interstitial carbon in the asymmetric Σ75 52.2° grain boundary (3 -4 0)/(2 -11 10) of body-centred cubic molybdenum, MLFF-screened site, rank 72 out of 140 counting from the most stable, areal solute concentration 0.67 atoms/nm² / r2SCAN / d_min(C-Mo) 2.00 Å / q_Bader(C solute) -1.56 e / C solute Voronoi volume 10.3 Å3